First-principles data

Formula & Symmetry & Theory & me* [mₑ] \\
\hline
Al2B4N5P & R3 & N12 & 1.05 \\
Mg3CdHg2Te6 & C2/m & HLE17 & 0.16 \\